DFT results

rutile (titania), Os_{Ti} defect, charge +2, spin 1, about C2h symmetry, nucleus: Ti with 6 O at 1.84 to 2.09 Å, 3.05 Å from the atom with the most spin, mean of 2 alike | HSE (remark: not checked against measurements) | e²qQ/h of ⁴⁷Ti: -15.2 MHz | EFG asymmetry parameter η: 0.62